Calculated properties

According to PBEsol, Ba$_3$La$_2$S$_6$ (I4/mmm) has an enthalpy of formation of -1.96 eV/atom.